Calculated properties

* WMn4 in I4/m: MACE-MPA-0 (machine-learned potential) (remark: doubtful: it relaxed to a cell whose proportions differ from the given one's by over 8%) C44 91.25 GPa, Poisson's ratio (Hill) 0.309, polycrystalline P-wave velocity 4.450 km/s, v_t (polycrystal) 2.337 km/s, θ_D^el 337.7 K
* Li4CuBr5 in R3m, No. 160, -1% axial strain in the [11-20] direction: HSE06 cell length c 50.59 Å, mass density 3.310 g/cm^3, mean NN distance 2.513 Å, shortest Cu–X distance (X in the first shell) 2.488 Å, longest center-to-vertex distance in the Cu coordination polyhedron 2.501 Å, mean transverse normal strain 0.324 %
* Fe14CoPb in Cmmm, No. 65, lattice parameters set to Fe14CoGa values: PBEsol density of states within about 0.4 eV of the Fermi energy 0.943 states/eV per atom, spin polarization near E_F 2.59 %, maximum site-projected spin moment 2.273 Bohr magnetons
* LiZn2ScO4 in Aem2, No. 39: AM05 (remark: doubtful: it includes the strain energy of another functional's geometry) formation enthalpy -2.17 eV/atom
* Pt2NiCoAl6 in P3m1, No. 156: MACE-MPA-0 (machine-learned potential) K_0 153 GPa
* MnAgF6 in R-3, on the lattice of ReAgF6: PBEsol+DMFT maximum long-time d-shell magnetic moment in the paramagnetic phase 3.058 Bohr magnetons, instantaneous d-shell moment (maximum over sites) 3.220 Bohr magnetons
* CaMoO4 in I41/a, No. 88, under an applied pressure of 16 GPa: HSE06 (remark: doubtful) m_h* (harmonic average over directions) 1.911 m0
* Ba2ZnAl in Imm2, No. 44, -0.75% equibiaxial strain in (100): HSE06 average of the two in-plane principal stresses (tension taken as positive) -0.459 GPa